We ran DFT (LDA) on CaSn2Ge2 (C2/m) and found that its density of states within about 0.4 eV of the Fermi level is 0.296 states/eV per atom.